Formula; Space group; System; Theory; Remark; Result
LiO3Ta; R3c; LiNbO3-type, (01-12)[01-1-1] shear, other stress components relaxed; HSE06 on r2SCAN geometries; on a coarse k-mesh that may miss the band edges; bandgap at the r2SCAN peak stress 4.94 eV
O2Si; P3121; α-quartz type, relaxed shear deformation along [-12-1-3] on (01-11); r²SCAN; "the indices depend on the axes' setting, which may be turned 180° about c from the usual one; on a k-mesh that may miss the band edges"; "computed bandgap under a shear strain of 17.5% 6.32 eV; computed bandgap under a shear strain of 21% 6.25 eV; computed bandgap under a shear strain of 24.5% 6.16 eV; computed bandgap under a shear strain of 28% 6.02 eV; computed bandgap under a shear strain of 31.5% 5.85 eV; computed bandgap under a shear strain of 35% 5.62 eV"
the Σ83 (735)[11-2] symmetric tilt grain boundary in diamond-cubic C; -; -; PBEsol; from thin grains and few k-points, so it can be tenths of an eV off; computed energy gap E_g 4.19 eV
Si; Fd-3m; ordered alloy with boron at a site fraction x = 1/32 on the silicon sublattice, cell formula Si31B, SG I-43m, charge 0, shear plane (111), shear direction [11-2], other σ_ij = 0; r²SCAN; on a k-mesh that may miss the band edges; "computed bandgap E_g under 17.5% shear deformation (lowest empty minus highest filled level, zero when the guest atom adds free electrons or holes) 0.00 eV; computed bandgap E_g under 21% shear deformation (lowest empty minus highest filled level, zero when the guest atom adds free electrons or holes) 0.00 eV; computed bandgap E_g under 24.5% shear deformation (lowest empty minus highest filled level, zero when the guest atom adds free electrons or holes) 0.00 eV; computed bandgap E_g under 28% shear deformation (lowest empty minus highest filled level, zero when the guest atom adds free electrons or holes) 0.00 eV; computed bandgap E_g under 31.5% shear deformation (lowest empty minus highest filled level, zero when the guest atom adds free electrons or holes) 0.00 eV; computed bandgap E_g under 35% shear deformation (lowest empty minus highest filled level, zero when the guest atom adds free electrons or holes) 0.00 eV"
AlN; P63mc; ordered alloy with calcium at a site fraction x = 1/8 on the aluminum sublattice, wurtzite structure, neutral Al7CaN8 cell of symmetry Cm, in tension along [0001], other stresses relaxed; r²SCAN; "the cell distorts with no load, and only one orientation of that was followed; on a coarse k-mesh that may miss the band edges"; band gap at the r2SCAN peak stress (highest occupied to lowest unoccupied level, zero if the solute adds carriers) 0.76 eV
(-111) twin boundary in monoclinic HfO2; -; -; HSE06; "from thin grains and few k-points, so it can be tenths of an eV off; the two grains' band edges are offset, which narrows the gap"; "computed energy gap E_g 5.67 eV; highest occupied level relative to the bulk valence band maximum -0.01 eV; lowest unoccupied level minus the bulk CBM 0.08 eV"
O3SrTi; Pm-3m; cubic perovskite phase, pure shear stress on the (001) plane in the [110] direction; HSE06 on r2SCAN geometries; "in r2SCAN the structure is unstable, or nearly so, even before it's strained; on a coarse k-mesh that may miss the band edges"; bandgap at the r2SCAN peak stress 1.44 eV
AsIn; F-43m; under uniaxial tension along [110], all other stress components relaxed; r²SCAN; on a coarse k-mesh that may miss the band edges; bandgap at the r2SCAN peak stress 0.00 eV
the Σ59 (553)[1-10] symmetric tilt grain boundary in diamond-cubic Ge; -; -; HSE06; "from thin grains and few k-points, so it can be tenths of an eV off; may depend on the cell's size"; "computed energy gap E_g 0.51 eV; highest occupied level relative to the bulk valence band maximum -0.11 eV; lowest unoccupied level minus the bulk CBM -0.32 eV"
GaN; P63mc; ordered alloy with aluminum at a site fraction x = 1/6 on the gallium sublattice, hexagonal wurtzite, P31m-symmetric Ga5AlN6 cell with no net charge, shear deformation in the (10-10)[-12-10] system, otherwise stress-free; HSE06 on r2SCAN geometries; on a coarse k-mesh that may miss the band edges; band gap at the r2SCAN peak stress (highest occupied to lowest unoccupied level, zero if the solute adds carriers) 2.72 eV
(201) boundary between rutile TiO2 grains tilted symmetrically about [010]; -; -; PBEsol; "from thin grains and few k-points, so it can be tenths of an eV off; the two grains' band edges are offset, which narrows the gap; may depend on the cell's size"; computed energy gap E_g 1.45 eV
GaP; F-43m; cleavage on the (110) plane, cut between atomic planes 1.93 Å apart, with Ga and P outermost on both sides; r²SCAN; on a k-mesh that may miss the band edges; "computed energy gap E_g with the separation across the cleavage plane rigidly increased by 0.15 Å 1.86 eV; computed energy gap E_g with the separation across the cleavage plane rigidly increased by 0.3 Å 1.81 eV; computed energy gap E_g with the separation across the cleavage plane rigidly increased by 0.45 Å 1.74 eV; computed energy gap E_g with the separation across the cleavage plane rigidly increased by 0.6 Å 1.66 eV; computed energy gap E_g with the separation across the cleavage plane rigidly increased by 0.8 Å 1.52 eV; computed energy gap E_g with the separation across the cleavage plane rigidly increased by 1.05 Å 1.32 eV"
AsGa; F-43m; under (111)[11-2] shear, all other stress components relaxed; HSE06 on r2SCAN geometries; on a coarse k-mesh that may miss the band edges; bandgap at the r2SCAN peak stress 0.00 eV
free-standing monolayer 1T-SnSe2; -; -; G₀W₀@r2SCAN; -; computed bandgap energy (E_g) 2.19 eV
InP; F-43m; ordered alloy with sulfur at a site fraction x = 1/8 on the phosphorus sublattice, cell formula In8P7S, SG F-43m, charge 0, shear plane (111), shear direction [11-2], other σ_ij = 0; r²SCAN; on a coarse k-mesh that may miss the band edges; band gap at the r2SCAN peak stress (highest occupied to lowest unoccupied level, zero if the solute adds carriers) 0.00 eV
N4Si3; P63/m; β-Si3N4 type, pure shear stress on the (11-20) plane in the [0001] direction; HSE06 on r2SCAN geometries; on a coarse k-mesh that may miss the band edges; bandgap at the r2SCAN peak stress 4.45 eV
(401) boundary between rutile SnO2 grains tilted symmetrically about [010]; -; -; HSE06; "from thin grains and few k-points, so it can be tenths of an eV off; the two grains' band edges are offset, which narrows the gap; a lower structure may exist"; "computed energy gap E_g 2.15 eV; highest occupied level relative to the bulk valence band maximum 0.47 eV; lowest unoccupied level minus the bulk CBM -0.02 eV"
CdTe; F-43m; cleavage fracture on (111) planes, cleaved between atomic layers 2.84 Å apart, one surface Cd-terminated and the other Te-terminated; r²SCAN; on a k-mesh that may miss the band edges; "computed energy gap E_g with the separation across the cleavage plane rigidly increased by 0.15 Å 1.10 eV; computed energy gap E_g with the separation across the cleavage plane rigidly increased by 0.3 Å 0.98 eV; computed energy gap E_g with the separation across the cleavage plane rigidly increased by 0.45 Å 0.81 eV; computed energy gap E_g with the separation across the cleavage plane rigidly increased by 0.6 Å 0.63 eV; computed energy gap E_g with the separation across the cleavage plane rigidly increased by 0.64 Å 0.58 eV; computed energy gap E_g with the separation across the cleavage plane rigidly increased by 0.8 Å 0.37 eV"
Ga2O3; C2/m; β-Ga2O3 type, a > c > b, monoclinic angle 104°, pure shear stress on the (100) plane in the [00-1] direction; HSE06 on r2SCAN geometries; on a coarse k-mesh that may miss the band edges; bandgap at the r2SCAN peak stress 3.33 eV
NiSi2; Fm-3m; isolated [100] nanowire with a diameter of 0.43 nm, made, modeled as a periodic Ni2Si4 cell of 6 atoms; RPBE on rescaled r2SCAN geometries; partly reconstructed from the ideal cut; computed energy gap 0.10 eV
(-101) twin boundary in monoclinic ZrO2; -; -; PBEsol; from thin grains and few k-points, so it can be tenths of an eV off; computed energy gap E_g 3.52 eV
LiNbO3; R3c; structure type LiNbO3, tensile axis ∥ [2-1-13], other σ_ij = 0; r²SCAN; on a coarse k-mesh that may miss the band edges; bandgap at the r2SCAN peak stress 3.71 eV
FLi; Fm-3m; cleavage fracture on (100) planes, lithium and fluorine in the top layer of each fracture surface, split between planes spaced 1.99 Å apart; r²SCAN; on a k-mesh that may miss the band edges; "computed energy gap E_g with the separation across the cleavage plane rigidly increased by 0.15 Å 10.16 eV; computed energy gap E_g with the separation across the cleavage plane rigidly increased by 0.3 Å 9.89 eV; computed energy gap E_g with the separation across the cleavage plane rigidly increased by 0.45 Å 9.52 eV; computed energy gap E_g with the separation across the cleavage plane rigidly increased by 0.6 Å 9.13 eV; computed energy gap E_g with the separation across the cleavage plane rigidly increased by 0.8 Å 8.66 eV; computed energy gap E_g with the separation across the cleavage plane rigidly increased by 1.05 Å 8.16 eV"
Σ83 (119)[1-10] symmetric tilt grain boundary in rock-salt MgO; -; -; HSE06; "from thin grains and few k-points, so it can be tenths of an eV off; the two grains' band edges are offset, which narrows the gap"; "computed energy gap E_g 3.82 eV; highest occupied level relative to the bulk valence band maximum 0.45 eV; lowest unoccupied level minus the bulk CBM -1.32 eV"